crystal  case  theory  remark  vertical trap level, charge 0 to -1, above the monoclinic HfO2 valence band edge [eV]  relaxation energy after the vertical transition from charge 0 to -1 [eV]  vertical trap level, charge -1 to 0, above the monoclinic HfO2 valence band edge [eV]  relaxation energy after the vertical transition from charge -1 to 0 [eV]  configuration coordinate displacement ΔQ for the 0/-1 transition [amu^½ Å]
O vacancy near the interface of monoclinic HfO2 with its (001) face on amorphous SiO2  5.9 Å into the monoclinic HfO2 from interface 1, at a site bonded to 3 Hf  HSE  one site in one model; this method missed its lab check  6.09  0.67  4.60  0.83  2.5